1. NbW2CN2 (Cm), substitutional tantalum on the niobium site (Ta_Nb), 25% Ta doping: PBEsol density of states within about 0.4 eV of the Fermi level 0.278 states/eV per atom
2. NbSi4C5 (Cm), substitutional boron on the carbon site (B_C) (next to 4 Si), 1 out of 25: GFN1-xTB (tight binding) density of states within about 0.4 eV of the Fermi level 0.388 states/eV per atom
3. Ag11CuSn4 (Pmm2): r²SCAN+D3(BJ) density of states within about 0.4 eV of the Fermi level 0.231 states/eV per atom
4. Ta4NbVC4 (C2/m): r2SCAN density of states within about 0.4 eV of the Fermi level 0.360 states/eV per atom
5. TaWS4 (P-6m2), neutral tungsten on the tantalum site (W_Ta), cell size N_atoms = 24: rVV10 density of states within about 0.4 eV of the Fermi level 0.273 states/eV per atom
6. RhPt (R-3m), neutral rhodium vacancy (V_Rh), cell size N_atoms = 32: PBEsol density of states within about 0.4 eV of the Fermi level 1.553 states/eV per atom
7. CaCu5-type LaCu5: r2SCAN density of states within about 0.4 eV of the Fermi level 0.593 states/eV per atom
8. CSi7 (Amm2): LDA density of states within about 0.4 eV of the Fermi level 0.132 states/eV per atom
9. Ga2AlN2As (P3m1), neutral aluminum on the gallium site (Al_Ga) (4-fold site), cell size N_atoms = 24: r2SCAN density of states within about 0.4 eV of the Fermi level 0.152 states/eV per atom
10. Zr6AlSn (Pm-3), substitutional zinc on the aluminum site (Zn_Al), 1 out of 4: LDA density of states within about 0.4 eV of the Fermi level 1.194 states/eV per atom
11. IrRhO4 (Cmmm): LDA density of states within about 0.4 eV of the Fermi level 0.516 states/eV per atom
12. MgNSe3 (R-3), substitutional oxygen on the nitrogen site (O_N), 25% O doping: PBE+D3(BJ) density of states within about 0.4 eV of the Fermi level 0.209 states/eV per atom
13. CsSi (cesium monosilicide) (Cmcm), neutral nitrogen interstitial defect (N_i), cell size N_atoms = 36: PBEsol (remark: doubtful) density of states within about 0.4 eV of the Fermi level 0.493 states/eV per atom
14. RuCoAl12 (Amm2): PBEsol density of states within about 0.4 eV of the Fermi level 0.355 states/eV per atom
15. MnCoAl2 (P4/mmm): PBE density of states within about 0.4 eV of the Fermi level 0.722 states/eV per atom, spin polarisation near the Fermi level -54.30 %, largest spin moment on one atom 1.689 μB
16. NaAg2 (Fd-3m), neutral silver vacancy (V_Ag), cell size N_atoms = 24: PBE density of states within about 0.4 eV of the Fermi level 0.286 states/eV per atom